| Formula | Symmetry | Theory | Mean spins with what they induce (V) [μB] |
|---|---|---|---|
| VTe4 | P4/mcc | r²SCAN | 1.43 |